[DFT-r2SCAN] Co3AlO6 (R-3): heat of formation = -1.80 eV per atom
[PBE0] Li6TaTe4I3 (R3): heat of formation = -1.01 eV per atom
[DFT-r2SCAN] Li4TaNb3O12 (R3): heat of formation = -2.83 eV per atom
[DFT-r2SCAN] LuOsSi3 (I4mm): heat of formation = -0.54 eV per atom
[DFT-r2SCAN] BeV4Se7S (R3m): heat of formation = -0.97 eV per atom
[DFT-HSE06] Gd2Y2HO4TeF (I-4m2): heat of formation = -3.12 eV per atom
[r²SCAN+U] MnAlF6 (P-1): heat of formation = -3.30 eV per atom
[r²SCAN+rVV10] IrPdIn2 (P4/mmm): heat of formation = -0.38 eV per atom
[DFT-r2SCAN] Nb2Ge (Pnma): heat of formation = -0.51 eV per atom
[DFT-r2SCAN] Fe2Co7Al2B8 (I-4m2): heat of formation = -0.29 eV per atom
[DFT-r2SCAN] BeB2C2 (Pbcn): heat of formation = -0.04 eV per atom
[DFT-PBEsol] TlLa2VMo2O12 (C2/c): heat of formation = -2.52 eV per atom
[r²SCAN+rVV10] LiScS2 (P3m1): heat of formation = -2.00 eV per atom
[DFT-r2SCAN] Cu2MnSnO4 (P2/m): heat of formation = -1.34 eV per atom
[r²SCAN+rVV10] Y3Se4 (Cmmm): heat of formation = -2.18 eV per atom
[r²SCAN+rVV10] PdPtSe2 (Pmmm): heat of formation = -0.33 eV per atom
[DFT-r2SCAN] ordered Mg0.5Zn0.5Sb (Pca21): heat of formation = -0.21 eV per atom
[r²SCANh] silicon dicarbide (SiC2) (P43212): heat of formation = 0.78 eV per atom
[r²SCAN+rVV10] LiHfFeAs (F-43m): heat of formation = -0.31 eV per atom
[DFT-r2SCAN] Li2BaGa2O2N2 (P42/m): heat of formation = -1.51 eV per atom
[DFT-r2SCAN] PaSn4 (P4/mmm): heat of formation = -0.18 eV per atom
[DFT-r2SCAN] La3AgIn2Se8 (Cmc21): heat of formation = -1.52 eV per atom
[DFT-r2SCAN] Ca2Y3N4 (R-3m): heat of formation = -1.60 eV per atom
[DFT-PBEsol] TlCd4O4 (I4/m): heat of formation = -0.82 eV per atom